DFT results

rhombohedral Al₇Ga₂Li₁₁ (space group R-3m, No. 166) | DFT-r2SCAN | E_form: -0.19 eV per atom
cubic ZrRaO₃ (space group Pm-3m, No. 221) | DFT-r2SCAN | E_form: -3.52 eV per atom
tetragonal Bi₄KRb₃O₁₂ (space group P4/mmm, No. 123) | DFT-r2SCAN | E_form: -1.19 eV per atom
HfTiS6 (space group Pm) | HSE06+D3 | E_form: -1.26 eV per atom
rhombohedral In₂AgNaSe₄ (space group R3m, No. 160) | r2SCAN+rVV10 | E_form: -0.73 eV per atom
monoclinic In₄ScS₆ (space group C2/m, No. 12) | DFT-PBEsol | E_form: -0.80 eV per atom
orthorhombic Al₅GaY₂ (space group Cmcm, No. 63) | DFT-r2SCAN | E_form: -0.47 eV per atom
tetragonal Al₆HgSr₄O₁₄ (space group I-42m, No. 121) | DFT-r2SCAN | E_form: -3.02 eV per atom
Re2AgB3 (space group P-3m1) | r2SCAN+rVV10 | E_form: -0.31 eV per atom
trigonal W₂ZrO₈ (space group P-3m1, No. 164) | DFT-r2SCAN | E_form: -2.65 eV per atom
rock-salt CdTe (space group Fm-3m, No. 225), treated as non-magnetic | DFT-r2SCAN | E_form: -0.40 eV per atom; vs experimental value: CdTe (F-43m): formation enthalpy -24.3 kcal/mol (298 K)
triclinic NbTlI₃Br₂Cl (space group P1, No. 1) | r2SCAN+rVV10 | E_form: -0.85 eV per atom